Simulation summary

Within DFT-r2SCAN, TiFeNiGa (F-43m) (remark: not the ground state) is found to have a minimum optical phonon frequency ω_min at the Γ point (imaginary modes negative) of 206.6 1/cm.
Within PET-MAD-S 1.6 (machine-learned potential), La2NSeF (C2/m) is found to have a minimum optical phonon frequency ω_min at the Γ point (imaginary modes negative) of 61.32 1/cm.
HfTiV2Pd12 (I4/mmm) was studied in MACE-MPA-0 (machine-learned potential), where its minimum optical phonon frequency ω_min at the Γ point (imaginary modes negative) equals 62.63 1/cm.
Within DFT-HSE06, ReCo3 (P63/mmc) (remark: doubtful) is found to have a minimum optical phonon frequency ω_min at the Γ point (imaginary modes negative) of -370.6 1/cm.
V4Os3Co (P4/mmm) was studied in SevenNet-0 (machine-learned potential), where its minimum optical phonon frequency ω_min at the Γ point (imaginary modes negative) equals 55.26 1/cm.
Within DFT-PBEsol, YTlSeTe (P-6m2) is found to have a minimum optical phonon frequency ω_min at the Γ point (imaginary modes negative) of 35.88 1/cm.
Zr3Co2Ga3 (P-62m) was studied in PET-OMat-S (machine-learned potential), where its minimum optical phonon frequency ω_min at the Γ point (imaginary modes negative) equals 113.0 1/cm.
Within MACE-MPA-0 (machine-learned potential), GeBi3O7 (C2221) is found to have a minimum optical phonon frequency ω_min at the Γ point (imaginary modes negative) of 16.63 1/cm.
Y4PSe2S (P2/m) was studied in MACE-MPA-0 (machine-learned potential), where its minimum optical phonon frequency ω_min at the Γ point (imaginary modes negative) equals 87.66 1/cm.
Within DFT-PBEsol, rock-salt YN (Fm-3m) (+1.6% biaxial strain in the (110) plane, other dimensions held) is found to have a minimum optical phonon frequency ω_min at the Γ point (imaginary modes negative) of 134.7 1/cm.
Fe7Ga (I4/mmm) was studied in DFT-r2SCAN, where its minimum optical phonon frequency ω_min at the Γ point (imaginary modes negative) equals 148.6 1/cm.
ScSiGe (Cmcm) was studied in DFT-PBEsol, where its minimum optical phonon frequency ω_min at the Γ point (imaginary modes negative) equals 44.00 1/cm.
Within PET-OMat-S (machine-learned potential), Ti5In4Ga (P4/mmm) is found to have a minimum optical phonon frequency ω_min at the Γ point (imaginary modes negative) of 50.31 1/cm.
Within MACE-MPA-0 (machine-learned potential), CaTiGe2O7 (C2) is found to have a minimum optical phonon frequency ω_min at the Γ point (imaginary modes negative) of 17.73 1/cm.
Nb5Sb (Cmmm) was studied in PET-OMat-S (machine-learned potential), where its minimum optical phonon frequency ω_min at the Γ point (imaginary modes negative) equals 83.72 1/cm.
Within MACE-MPA-0 (machine-learned potential), Mn14FeCo (P4/mmm) is found to have a minimum optical phonon frequency ω_min at the Γ point (imaginary modes negative) of -44.49 1/cm.
Within PET-OMat-S (machine-learned potential), Sc2OsNi (P4/mmm) is found to have a minimum optical phonon frequency ω_min at the Γ point (imaginary modes negative) of 140.3 1/cm.
Within GFN1-xTB (tight binding), PbSi3CGe3 (P3m1) is found to have a minimum optical phonon frequency ω_min at the Γ point (imaginary modes negative) of 42.35 1/cm.
Ba5Si (P4/mmm) was studied in PET-OMat-S (machine-learned potential), where its minimum optical phonon frequency ω_min at the Γ point (imaginary modes negative) equals 26.93 1/cm.
Within DFT-PBEsol, Cs3KPd2H4 (Amm2) is found to have a minimum optical phonon frequency ω_min at the Γ point (imaginary modes negative) of 27.13 1/cm.
Within PET-OMAD-S (machine-learned potential), HfSi6CGe6 (Cm) is found to have a minimum optical phonon frequency ω_min at the Γ point (imaginary modes negative) of 47.31 1/cm.
Within MACE-MPA-0 (machine-learned potential), BaAg2Al (Cmcm) is found to have a minimum optical phonon frequency ω_min at the Γ point (imaginary modes negative) of 34.50 1/cm.
CaCdGa3 (I-4m2) was studied in PET-MAD-S 1.6 (machine-learned potential), where its minimum optical phonon frequency ω_min at the Γ point (imaginary modes negative) equals 55.20 1/cm.
FePt2Pd (Pmmm) was studied in rVV10, where its minimum optical phonon frequency ω_min at the Γ point (imaginary modes negative) equals 73.85 1/cm.